r2SCAN+SOC predicts that ZrMo4VN6 (R3) (on the lattice of ZrNb4VN6) has a density of states within about 0.4 eV of the Fermi level of 0.617 states/eV per atom. HSE12s gives WZnAl2 (Fmmm) a density of states within about 0.4 eV of the Fermi level of 0.057 states/eV per atom.